First-principles data

Formula & Symmetry & Method & ΔE(VB1–VB2) [eV] \\
\hline
Sr$_{3}$Sn$_{2}$ & P4$_{3}$2$_{1}$2 & r2SCAN & 0.00 \\